crystal & space group & case & theory & result \\
\hline
Ni3In2Se2 & R-3m & S substituting for Se, 1 in 8 & SG4 & N(E) within ~0.4 eV of E$_F$ 0.492 states/eV per atom \\
TiNi$_2$Si$_3$ & I4/mmm, tetragonal & Zn$_\text{Ni}$ (5-fold site), 1 of 16 replaced & DFT (r2SCAN) & N(E) within ~0.4 eV of E$_F$ 0.430 states/eV per atom \\
SrAgSi & I-4m2 & Pd substituting for Ag, 1 in 10 & r²SCAN+SOC & N(E) within ~0.4 eV of E$_F$ 0.519 states/eV per atom \\
TiVMo6 & P4/mmm & Sn substituting for V, 1 in 4 & DFT-PBEsol & N(E) within ~0.4 eV of E$_F$ 0.719 states/eV per atom \\
WRu$_{12}$ & Im-3, cubic & - & mBEEF & N(E) within ~0.4 eV of E$_F$ 1.098 states/eV per atom \\
CaPdAuAl2 & Fmm2 & - & r²SCAN-L & N(E) within ~0.4 eV of E$_F$ 0.488 states/eV per atom \\
Hf$_2$Zr$_4$PtAu$_3$Ni$_2$Al$_6$ & Cm, monoclinic & - & DFT (LDA) & N(E) within ~0.4 eV of E$_F$ 0.532 states/eV per atom \\
Ta$_2$PdS$_6$ & C2/m, monoclinic & - & r²SCAN+SOC & N(E) within ~0.4 eV of E$_F$ 0.105 states/eV per atom \\
ordered V$_2$In$_{0.5}$Al$_{0.5}$C & P-6m2, hexagonal & Si$_\text{In}$, 1 of 4 replaced & hybrid DFT (HSE06) & N(E) within ~0.4 eV of E$_F$ 0.411 states/eV per atom \\
Ti$_2$Ag & I4/mmm, tetragonal & - & r²SCAN+SOC & N(E) within ~0.4 eV of E$_F$ 0.731 states/eV per atom \\
TiNbMoGa & P4mm, tetragonal & neutral Ti$_\text{Nb}$, simulation box of 32 atoms & DFT (r2SCAN) & N(E) within ~0.4 eV of E$_F$ 0.500 states/eV per atom \\
ZrI$_2$Cl & Ama2, orthorhombic & Hf$_\text{Zr}$, 1 of 8 replaced & r²SCAN+SOC & N(E) within ~0.4 eV of E$_F$ 0.430 states/eV per atom \\
Ba$_2$SrFeO$_6$ & I4/m, tetragonal & - & DFT-PBEsol & N(E) within ~0.4 eV of E$_F$ 0.513 states/eV per atom; spin polarization near the Fermi level -54.76 %; maximum spin magnetic moment on a single atom 2.278 Bohr magnetons \\
TiNb$_7$ & I4/mmm, tetragonal & W$_\text{Nb}$ (site 1 of 3), 1 of 28 replaced & hybrid DFT (HSE06) & N(E) within ~0.4 eV of E$_F$ 1.208 states/eV per atom \\
BaSr$_3$Pd & Pm-3m, cubic & Ag$_\text{Pd}$, doped with 25% silver & hybrid DFT (HSE06) & N(E) within ~0.4 eV of E$_F$ 0.723 states/eV per atom \\
Hf3TiPd2 & P4mm & neutral Pd vacancy (13-fold site), 24-atom cell & DFT-PBEsol & N(E) within ~0.4 eV of E$_F$ 0.787 states/eV per atom \\